DFT results

Within ωB97M-V//r²SCAN+rVV10, the reaction O-AlEt2* + O3 → O-AlEt(CH2CH2-OOOH)* (oxidant's insertion; following O-H* + AlEt3 → O-AlEt2* + C2H6; the grafted Al is bonded to one O and one OH of the surface) on α-cristobalite SiO2(101) with 4.9 single silanols per nm² (1.63 nm² cell) (remark: not checked against measurements; a structure isn't fully relaxed; an electron probably moves on adsorption; its electronic state is in doubt; the surface has already gained unpaired spins) is found to have an adsorption energy of the reactant before it reacts (negative values mean binding) of -1.28 eV.